DFT results

compound & symmetry & method & surface energy [J/m²] \\
\hline
(11-1)-oriented X2-Sc2SiO5 surface & #15 & r2SCAN meta-GGA & 1.20 \\
(103)-oriented tetragonal Al1 Cu1 Hg2 Te4 surface & #82 & r2SCAN+rVV10 & 0.45 \\